DFT results

crystal & symmetry & system & theory & remark & hole mass (harmonic mean over directions) [m_e] & measured \\
\hline
C48H20I4 & P-1, triclinic & - & rVV10 & doubtful & 4.027 & - \\
SrZnO2 (strontium zinc oxide) & R-3m, rhombohedral & - & AM05 & - & 1.361 & - \\
Ag2GeS2Te & Imm2, orthorhombic & - & r2SCAN meta-GGA & - & 0.181 & - \\
α-B & - & +2.4% biaxial strain in the (11-20) plane, other dimensions held & LMBJ & - & 0.316 & unstrained B (β-rhombohedral, R-3m): hole mass = 1.8 m_e \\